Simulation summary

Ag on Rh's site at the 1/2⟨110⟩ 60° dislocation in elemental rhodium (Rh) (#225) (Burgers vector 1/2⟨110⟩, line along ⟨110⟩, glide plane (111), one defect per 8.0 Å of line) was studied in DFT-PBEsol, where its Ag nearest-neighbour distance in bulk equals 2.7 Å and its net charge on the silver atom from Löwdin population analysis, in the bulk equals 0.50 e.
Ag on Nb's site at the 1/2⟨111⟩ screw dislocation in columbium (Nb) (#229) (Burgers vector 1/2⟨111⟩, line along ⟨111⟩, one defect per 8.5 Å of line) was studied in DFT-PBEsol, where its Ag nearest-neighbour distance in bulk equals 2.85 Å and its net charge on the silver atom from Löwdin population analysis, in the bulk equals 0.60 e.